DFT results

When monoclinic Cd4SSe2Te (No. 6) (ε_biax = +1.5% in the (010) plane) is calculated with DFT (PBEsol), the maximum distance from Te to its first-shell neighbors is 2.810 angstrom and the lattice strain perpendicular to the (010) planes is -1.529 %.
We ran DFT (r2SCAN) on monoclinic TiMoGe4 (No. 13) and found that its D(E) averaged from about 0.4 eV below to about 0.4 eV above EF is 0.439 states/eV per atom.
We ran DFT (r2SCAN) on monoclinic HfZrTi2Si2Ge2 (No. 6) (ε_biax = -3% in the (100) plane) and found that its maximum distance from Ti to its first-shell neighbors is 2.917 angstrom and its lattice strain perpendicular to the (100) planes is 2.879 %.
When P-AuBr (-4.5% [100] uniaxial strain) is calculated with vdW-DF-cx, the theoretical direct band gap is 1.411 eV.
We ran PET-OMat-S (machine-learned potential) on monoclinic Ta2CrMoP4 (No. 6) and found that its average volume per atom is 15.0 Å3/atom.
We ran DFT (PBEsol) on monoclinic LaTi2SbO6 (No. 8) (pressure: 16 GPa) and found that its average volume per atom is 11.2 Å3/atom.
Measurements on Nb2O5 (phase not stated) find a density of 4.5 g/cm³. When Nb2O5 (Pmmn) is calculated with DFT (r2SCAN), the theoretical density is 4.495 g/cc, the lattice parameter along the a axis is 3.823 angstrom, the b-axis lattice constant is 12.92 angstrom, the c is 3.977 angstrom and the average nearest-neighbor distance at the 6-coordinate Nb site is 2.011 angstrom.
We ran DFT (PBE) on KCuMnS2 (I-4m2) and found that its maximum local spin moment is 3.961 Bohr magnetons.
When monoclinic Zn2AsBr (No. 3) (ε_biax = -1.6% in the (001) plane) is calculated with HSE06@PBE, the theoretical bandgap energy is 0.94 eV.
When tetragonal Hf2TiO6 (No. 139) (pressure: 8 GPa) is calculated with PET-OMAD-S (machine-learned potential), the average volume per atom is 9.8 Å3/atom.
When orthorhombic TiSiO4 (No. 65) is calculated with MS2, the directional harmonic mean hole mass ⟨1/mh*⟩⁻¹ is 1.752 m_e.
When tetragonal Ga5N4As (No. 119) is calculated with PET-MAD-S 1.6 (machine-learned potential), the average volume per atom is 13.2 Å3/atom.
Experimentally, unstrained Se (gray, hexagonal, P3121) has a = 4.364, c = 4.959 Å. Experimentally, unstrained Se (grey, P3121) has a density of 4810 kg/m³. When trigonal Se (No. 152) (-1% [0001] uniaxial strain) is calculated with PBE+D3(BJ), the lattice parameter along the a axis is 4.065 angstrom, the c is 5.082 angstrom, the theoretical density is 5.410 g/cc, the average nearest-neighbour interatomic distance is 2.441 angstrom, the shortest Se–neighbor distance in the first coordination shell is 2.441 angstrom and the maximum distance from Se to its first-shell neighbors is 2.441 angstrom.
We ran DFT (PBEsol) on LaBiAl2O6 (R32) and found that its average volume per atom is 10.8 Å3/atom.
We ran DFT (PBE) on monoclinic Mn3NiCu2Al6 (No. 10) (pressure: 4.5 GPa) and found that its theoretical bandgap energy is 0.00 eV.
We ran DFT (PBE) on cubic Ga2PAs (No. 198) (in the unit cell of In2PAs) and found that its average nearest-neighbour interatomic distance is 2.455 angstrom and its average nearest-neighbor distance at the 4-coordinate Ga site is 2.640 angstrom.
We ran DFT (PBEsol) on monoclinic Sn5Ge5Si6 (No. 8) and found that its lattice parameter along the a axis is 27.98 angstrom, its b-axis lattice constant is 4.106 angstrom, its c is 7.202 angstrom, its theoretical density is 4.668 g/cc, its average nearest-neighbour interatomic distance is 2.475 angstrom and its angle β between the conventional lattice vectors a and c is 104.6 °.
When orthorhombic BaCoSO (No. 63) is calculated with RPBE (remark: doubtful: it includes the strain energy of another functional's geometry), the heat of formation is -1.33 eV per atom.
When Zr5Bi3Sb (P63/mcm) is calculated with MACE-MPA-0 (machine-learned potential), the average volume per atom is 23.4 Å3/atom.
When IrCu2Al3 (P4/mmm) is calculated with SCAN (remark: doubtful: it includes the strain energy of another functional's geometry), the heat of formation is -0.60 eV per atom.
We ran DFT (PBEsol) on orthorhombic Pb3CdTe4 (No. 74) and found that its average volume per atom is 31.9 Å3/atom.
When orthorhombic AlBNAs (No. 25) (pressure: 4 GPa) is calculated with DFT (PBEsol), the average volume per atom is 11.8 Å3/atom.
When rhombohedral V2MnCoAs2 (No. 160) is calculated with MACE-MPA-0 (machine-learned potential), the average volume per atom is 14.4 Å3/atom.
We ran DFT (r2SCAN) on tetragonal MgPbS2 (No. 123) (remark: doubtful: so small a gap may close between the k-points) and found that its theoretical bandgap energy is 0.08 eV.